{"formula": "Ir4Ni", "sg": "Immm", "xc": "r²SCAN", "remark": "without LO-TO splitting", "highest Γ-point phonon frequency [cm-1]": 221}
{"formula": "LuCoC2", "sg": "Amm2", "case": "+2.25% shear strain between [001] and [010]", "xc": "HSE12", "remark": "doubtful: the differences between the cells may be largely numerical noise or rounding; without LO-TO splitting", "highest Γ-point phonon frequency [cm-1]": 1398}